Computed values

- AgPS4 (space group #2), neutral Vac_S (site 2 of 4), supercell size: 36 atoms: DFT (LDA) largest on-site spin moment 0.000 μ_B
- IrK2O4 (space group #12), neutral Vac_Ir, supercell size: 28 atoms: OFR2 (remark: doubtful: differences from other cells or methods may come from unequal k-meshes, smearings or other settings) largest on-site spin moment 0.773 μ_B
- NaMn3O6 (space group C2/m): DFT (r2SCAN) largest on-site spin moment 2.382 μ_B
- NiLi2O2, (0001) surface slab, ~10 Å thick: DFT (LDA) largest on-site spin moment 1.489 μ_B
- VTiO4 (space group #44), (010) facet, t_film = 5.6 Å: HSEsol largest on-site spin moment 0.845 μ_B
- TiCsTe2 (space group #15): r2SCAN+SOC largest on-site spin moment 0.921 μ_B, magnitude of the largest atomic orbital magnetic moment 0.007 μ_B
- CaMnF6 (space group C2/m): r2SCAN+rVV10 largest on-site spin moment 2.551 μ_B
- IrF4 (space group #43), (100) facet, t_film = 14.0 Å: DFT-PBEsol (remark: doubtful) largest on-site spin moment 1.324 μ_B
- Ba3CaSe4 (space group Cmmm), As substituting for Se (next to 5 Ba and 1 Ca), 1 in 16: DFT (r2SCAN) (remark: doubtful: two programs disagree under PBEsol) largest on-site spin moment 0.617 μ_B
- UNa2S3 (space group #12), (010) facet, t_film = 17.8 Å: DFT-PBEsol largest on-site spin moment 1.927 μ_B
- Al2Cu2AuAgMn2 (space group #115): DFT (r2SCAN) largest on-site spin moment 3.760 μ_B
- ULiO3 (space group #161), (11-20) facet, t_film = 8.1 Å: DFT (r2SCAN) largest on-site spin moment 1.102 μ_B
- NiLi2O3 (space group #12), (010) facet, t_film = 12.6 Å: EV93 largest on-site spin moment 0.948 μ_B
- NiCo2Rb2S4 (space group #69), (110) facet, t_film = 7.3 Å: DFT (r2SCAN) largest on-site spin moment 1.732 μ_B
- Mn2PbBr6, 2D form: DFT (r2SCAN) largest on-site spin moment 4.623 μ_B
- NaMgAsO4 (space group I-4), Mo substituting for As, 1 in 5: DFT (r2SCAN) (remark: doubtful: the result may have an error that comes from the set-up or the analysis) largest on-site spin moment 0.539 μ_B